{"compound": "Rh6YbAs4", "space_group": "#187", "method": "r2SCAN", "hydrostatic bulk modulus [GPa]": 190}
{"compound": "PaPtNaS3", "space_group": "#63", "method": "r2SCAN with spin–orbit coupling", "valence spin splitting [meV]": 0.00, "valence spin splitting coefficient α [eV Å]": 0.00, "conduction spin splitting [meV]": 0.00, "conduction spin splitting coefficient α [eV Å]": 0.00}
{"compound": "WYO4Br", "space_group": "#12", "method": "r2SCAN", "remark": "elastically unstable", "elastic constant (C46) [GPa]": 5.9}
{"compound": "IrAlInO6", "space_group": "#163", "method": "r2SCAN", "electrons per atom (filled shells, In 5s)": 0.5, "band centre from the valence band top (filled shells, In 5s) [eV]": -5.82, "electrons per atom (filled shells, In 5p)": 0.7, "band centre from the valence band top (filled shells, In 5p) [eV]": -4.35, "electrons per atom (filled shells, Al 3p)": 0.6, "band centre from the valence band top (filled shells, Al 3p) [eV]": -4.58}